dissociative electron attachment to gas-phase SiCl2(NH2)2 yielding SiCl(NH2)2⁻ + Cl / PBE0-D3(BJ)//ωB97X-D3(BJ) (remark: not checked against measurements) / thermochemical threshold at 0 K: 3.41 eV
appearance of H⁺ from gaseous SnH2(OH) under electron impact (co-products: SnH(OH) + 2 e⁻) / CCSD(T)//ωB97X-D3(BJ) (remark: not checked against measurements) / thermochemical threshold at 0 K: 15.07 eV